DFT results

Calculations on orthorhombic MgCdZnO3 (space group No. 36) with GGA-PBE yield an a of 3.401 angstrom, a b of 18.11 angstrom and a c of 5.312 angstrom.

Calculations on an isolated sheet of CdI2-type HfSe2 (1 layer thick) with PBE+D3(BJ) yield a cleaving energy of 0.4 J/m2.

With GGA-PBE, we obtain for the (10-10) facet of 3R-CuInO2 (5.8 Å thick) an E_vac − EF of 5.5 eV.

With GGA-PBE, we obtain for orthorhombic TiSn3O8 (space group No. 71) an a of 6.354 angstrom, a b of 6.757 angstrom and a c of 6.768 angstrom.

With GGA-PBE, we obtain for Na at the Li position (3-fold site) in rhombohedral ordered LiCd0.5Zn0.5F3 (space group No. 146) (1 out of 8) (remark: doubtful: it includes the strain energy of another functional's geometry) an energy of substitution of 0.5 eV.

With HSE06@PBE, we obtain for an isolated sheet of orthorhombic Sb2Se3 (space group No. 62) (2 ML) an E_vac − E_CBM of 4.0 eV. Measurements on Sb2Se3 (Pnma) find an electron affinity of 4.15 eV.

With GGA-PBEsol, we obtain for O substituting for S (next to 6 Zr) in ZrWCS (space group P-6m2) (1 in 8) a near-Fermi-level density of states (DOS, window half-width ≈ 0.4 eV) of 0.393 states/eV per atom.

With GGA-PBEsol, we obtain for orthorhombic NbMo2Al (space group No. 40) a bulk modulus B0 of 217 GPa.

Calculations on a neutral Mo vacancy (site 1 of 2) in WMoN2 (space group Pmm2) (32-atom cell) with r²SCAN yield a near-Fermi-level density of states (DOS, window half-width ≈ 0.4 eV) of 0.441 states/eV per atom.

With GGA-PBEsol, we obtain for Cs8N2BrCl (space group F-43m) a mean atomic volume of 64 Å³ per atom.

With r²SCAN+rVV10, we obtain for an isolated sheet of monoclinic SnCuO2 (space group No. 8) (2 ML) a cleaving energy of 0.5 J/m2.

With PBE+D3(BJ), we obtain for Y at the Hf position in trigonal HfPtSe3Te (space group No. 156) (1 out of 4) an a of 3.848 angstrom, a c of 11.11 angstrom, an average bond length at the dopant site (6 nearest neighbors) of 2.807 angstrom and a relative change in mean atomic volume of 0.350 %.

Calculations on a neutral vacant In site in trigonal ordered In0.25Al0.75N (space group No. 156) (supercell size: 32 atoms) with r²SCAN yield a highest spin moment of any atom of 0.607 Bohr magnetons.

Calculations on the (11-20) facet of hexagonal ordered Hf0.5Zr0.5N (space group No. 187) (9.4 Å thick) with GGA-PBEsol yield an E_vac − EF of 3.9 eV.

Calculations on the (110) facet of orthorhombic NiSn (space group No. 62) (9.6 Å thick) with r²SCAN+rVV10 yield a near-Fermi-level density of states (DOS, window half-width ≈ 0.2 eV) of 0.523 states/eV per atom.

Calculations on Janus SnSSe (space group P3m1) with DFT-LDA yield a mean atomic volume of 23 Å³ per atom.

Calculations on trigonal ordered NbWS1.5Se2.5 (space group No. 156) with rev-vdW-DF2 (remark: doubtful) yield a near-Fermi-level density of states (DOS, window half-width ≈ 0.4 eV) of 0.373 states/eV per atom.

Calculations on Sr2FePtO6 (space group P4/mmm) with SevenNet-l3i5 (machine-learned potential) yield a mean atomic volume of 13 Å³ per atom.

With GGA-PBE, we obtain for the (10-10) facet of rhombohedral VNbC2 (space group No. 166) (4.4 Å thick) a mean NN distance of 2.008 angstrom, a film thickness (nucleus to nucleus) of 3.839 angstrom and a minimum interatomic distance of 1.879 angstrom.

Calculations on the (010) facet of orthorhombic MoGeSi (space group No. 65) (8.1 Å thick) with GGA-PBEsol yield a near-Fermi-level density of states (DOS, window half-width ≈ 0.2 eV) of 0.435 states/eV per atom.

Calculations on an isolated sheet of Hf2ZrSe4S2 with GGA-PBE (remark: doubtful: it includes the strain energy of another functional's geometry) yield a mixing energy relative to isostructural Hf2ZrSe6 and Hf2ZrS6 sheets of -0.360 meV/atom.

Calculations on the (11-20) facet of rhombohedral ScGaO3 (space group No. 161) (7.8 Å thick) with SevenNet-0 (machine-learned potential) yield a specific surface energy of 1.2 J/m2.

With GGA-PBEsol, we obtain for the (10-10) facet of C14 TaCr2 (12.6 Å thick) (remark: doubtful) a mean NN distance of 2.484 angstrom, a film thickness (nucleus to nucleus) of 11.13 angstrom and a minimum interatomic distance of 2.223 angstrom.

Calculations on a neutral native Zr interstitial in trigonal ordered Hf0.5Zr0.5Se2 (space group No. 164) (24-atom host supercell, chemical potentials taken from the elemental phases) with PBE+D3(BJ) yield a defect formation enthalpy ΔHf of -1.7 eV.